Simulation summary

[r2SCAN+rVV10] P63/mmc RhTe(10-11) on Cmcm La3TaO7(110) (remark: this method failed a lab check: work of separation): work of separation = 0.56 J/m²